Simulation summary

amorphous Ti18.8Mg12.8Zr6O62.4 by r2SCAN with HSE06's shift (remark: a learned potential made the glass) → calculated Tauc gap 4.26 eV, refractive index at 633 nm 2.166
amorphous Sn21.5Ga11.3Ge2.5O64.8 by r2SCAN with HSE06's shift (remark: a learned potential made the glass) → refractive index at 633 nm 2.017